Simulation summary

r2SCAN on r2SCAN+rVV10 geometries gives an N atom (bonded to 2 C and W, and to Si of the surface; one of 2 alike) of intact adsorbed W(NtBu)2(NMe2)2 on β-Si3N4 (0001) surface without adsorbates (coverage 0.67 per nm²) (remark: the surface is metastable, as it has a lower form; partly dissociated, with a bond stretched by over 18%) a ground-state Bader charge of N of -1.43 e, an atoms-in-molecules (AIM) charge on N with the core vacancy present and its charge counted of -1.31 e, an extra electrons in the adsorbate's Bader volumes with the core hole relative to the ground state (overestimate of charge transfer) of 0.24 and a peak-to-peak variation of the initial-state nitrogen 1s shift among like atoms of 0.29 eV.